transition-state theory on ωB97M-V//r2SCAN+rVV10 gives the reaction O-H* + Ru(tmm)(CO)3 → O-Ru(CO)3(tmm·H)* (Ru(tmm)(CO)3 = tricarbonyl(trimethylenemethane)ruthenium) on SiOCH, modeled as methylated amorphous SiO2 with 2.8 Si-CH3 and 1.4 OH per nm² (1.45 nm² surface unit cell, gas-phase pressure of 10 Pa) (remark: r2SCAN+rVV10 missed its lab check on sticking probabilities; one patch of a glass that a learned potential made; the saddle may be that of another motion; the slab may have a lower form) an Arrhenius activation energy at 250 °C, relative to the adsorbed state of 1.25 eV, a base-10 logarithm of the unimolecular rate constant from the adsorbed state in s⁻¹ at 250 °C of 1.0, a log10(k_rev/s⁻¹) at 250 °C of -1.0 and a log10 of the site-normalized forward reaction rate in s⁻¹ at 250 °C, treating the reaction as irreversible of -7.3. transition-state theory on r2SCAN+rVV10 gives the reaction N-H* + Hf(NMe2)4 → N-Hf(NMe2)3* + HNMe2 (Hf(NMe2)4 = tetrakis(dimethylamido)hafnium) at a full inhibitor layer of pivalic acid (bound by tBuCOOH + NH2* → C5H9O2* + NH3; 3.4 per nm²), less one molecule per cell, on amorphous Si3N4 with 4.3 NH2 and 4.3 NH per 100 Å² of surface (1.16 nm² surface unit cell, gas-phase pressure of 10 Pa) (remark: not checked against measurements; its edge-sharing tetrahedra may be unusually reactive; one patch of a glass that a learned potential made; the slab has a lower form; with estimated vibrations) an Arrhenius activation energy at 250 °C, relative to the adsorbed state of 2.43 eV, a log10 of the pre-exponential factor for the reaction from the adsorbed state in s⁻¹ at 250 °C of 8.6, a base-10 logarithm of the unimolecular rate constant from the adsorbed state in s⁻¹ at 250 °C of -14.8, a log10(k_rev/s⁻¹) at 250 °C of 8.7 and a log10 of the reaction probability at 250 °C of -27.7.